Computed values

Sr2SnS3 (C2/c), (001) surface, 11.9 Å film
functional: HSEsol
CBM depth below vacuum: 1.41 eV